Simulation summary

When Ti$_2$Ta$_3$C$_5$ [C2/m] is calculated with DFT-PBEsol (remark: doubtful: it includes the strain energy of another functional's geometry), the heat of formation is -0.82 eV per atom. When AgRbO [I4/mmm] is calculated with PBE+D4, the heat of formation is -0.70 eV per atom. When MnHgCuO$_4$ [Cmcm] is calculated with PBE+U, the heat of formation is -0.96 eV per atom. We ran DFT-PBE on Ta$_3$CrN$_4$ [R$\bar{3}$m] and found that its heat of formation is -0.74 eV per atom. When Cr2AlB2 [Cmmm] is calculated with SevenNet-l3i5 (machine-learned potential), the heat of formation is -0.51 eV per atom. When ReSTe [P6$_3$mc] is calculated with vdW-DF, the heat of formation is 0.01 eV per atom. When Sn$_2$ZnCdO$_6$ [R3] is calculated with DFT-r2SCAN (remark: doubtful: it includes the strain energy of another functional's geometry), the heat of formation is -1.67 eV per atom. We ran DFT (LDA) on GeZnTe$_2$ [R$\bar{3}$m] and found that its heat of formation is -0.12 eV per atom.